Within r2SCAN+rVV10, CuRuO4 (P2/c, No. 13) is found to have a volume of 9.9 Å³ per atom.
PdPt9 (P-6m2, No. 187) was studied in DFT-r2SCAN, where its volume equals 15.3 Å³ per atom.
FeOsO4 (P2_12_12, No. 18) was studied in r2SCAN+U, where its volume equals 10.5 Å³ per atom.
Within DFT-r2SCAN, inverse Heusler V2FeAl is found to have a volume of 13.1 Å³ per atom.